DFT results

compound  space group  case  functional  remark  result
an O vacancy near the interface of amorphous HfO2 on amorphous In3GaZn2O8  -  0.1 Å into the amorphous HfO2 from interface 1, total charge +2, reaction: H in the O vacancy + H on a nearby anion → the vacancy + H2  r²SCAN + transition-state theory with a kT/h prefactor  one path at one site in one model; the products have a lower arrangement; not checked against measurements  common logarithm of the zero-point-corrected back-reaction rate in s⁻¹ at 125 °C 10.1; common logarithm of the zero-point-corrected back-reaction rate in s⁻¹ at 400 °C 11.5
amorphous SiOₓ with x = 1.5 (modelled as Si44O66)  -  reaction Si-Si + H2O → Si-OH + H-Si of one molecule with one Si-Si bond, at one 2.31 Å bond picked as typical, with the attacked Si bonded to 1 O and 3 Si, and the leaving Si to 3 O and 1 Si at angles of 105°, 111° and 116° to the bond  PBE0-D3(BJ) on r²SCAN+rVV10 geometries  not checked against measurements; the glass is a bond-switching model  pre-reactive complex energy relative to the separated reactants (free molecule and empty glass) -0.55 eV
CHCHCHCHCHO on the (110) surface of molybdenum  -  -  rev-vdW-DF2  -  shortest adsorbate-to-substrate C–Mo bond distance 2.15 angstrom; shortest adsorbate-to-substrate H–Mo bond distance 2.00 angstrom; shortest adsorbate-to-substrate O–Mo bond distance 2.12 angstrom; intra-adsorbate C–H bond length 1.15 angstrom; longest C-C bond length in the adsorbate 1.46 angstrom; intra-adsorbate C–O bond length 1.39 angstrom
clean Si(001)-(2×1) apart from the reaction site  -  reaction OH* → O* + H* (decomposition of an adsorbed fragment; the group's H moves to a surface Si atom that is two bonds from its site, and its O atom bonds to a surface Si atom that is bonded to its site) at the two atoms of one dimer (Si-OH and Si-H), 2.36 nm² cell  transition-state theory on r²SCAN+rVV10  this method missed its lab check on barriers; a spin crossing wasn't calculated; its electronic state is in doubt  log10 of the rate constant in s⁻¹ from the start of the path at 400 °C 1.0; log10 of the rate constant in s⁻¹ from the start of the path at 600 °C 3.6; log10 of the rate constant in s⁻¹ from the start of the path at 800 °C 5.3; log10 of the rate constant in s⁻¹ from the start of the path at 1000 °C 6.4
O interstitial defect in amorphous InGaZnO$_{4}$, cooling rate = 3 K/ps  -  at a site where it rests at charge 0 as a peroxide ion, with O bonded to Ga at 1.89 Å, In at 2.19 Å, and O bonded to Zn at 1.96 Å, In at 2.25 Å, Ga at 2.33 Å  HSE06 (relaxed in HSE06)  a learned potential made the glass; not checked against measurements, and a related check on crystals missed; the RPA puts such levels lower in energy; one site in one model  (0/2-) CTL below the CBM 1.21 eV
the reaction RhCl(PF3)2* → Rh(PF3)2* + Cl* on Rh(111) precovered with 3.8 NH per nm²  -  1.57 nm² cell  rev-vdW-DF2  this method missed its lab check on clean surfaces' barriers  E$_{TS}$ relative to the gas-phase reactant -2.90 eV; difference in gas-referenced transition-state energy between the covered and clean surfaces (covered − clean) 0.35 eV
InP  F-43m  antiphase boundary on (110), after sliding sideways from the ideal structure, under 2% compressive biaxial strain in the plane  LDA on r²SCAN geometries  not checked against measurements  planar fault energy 401 mJ/m²
gas-phase reaction InCl2(NHEt) → InCl2(NH2) + C2H4  -  -  transition-state theory on ωB97M(2)//ωB97M-V  not checked against measurements  log10 k∞ (s⁻¹) at 200 °C -17.7; log10 k∞ (s⁻¹) at 300 °C -12.2; log10 k∞ (s⁻¹) at 400 °C -8.4